First-principles data

Sr2MgZn3Ga4 (P-4m2) by DFT (r2SCAN) → nearest-neighbour Zn–Ga distance 2.52 angstrom, nearest-neighbour Mg–Ga distance 2.68 angstrom, nearest-neighbour Sr–Zn distance 3.32 angstrom
Th₂Cd₃Pb₃ (No. 47) by DFT (r2SCAN) → reflectivity for light of wavelength 450 nm 53 %, reflectivity for light of wavelength 550 nm 61 %, reflectivity for light of wavelength 633 nm 63 %, reflectivity for light of wavelength 650 nm 64 %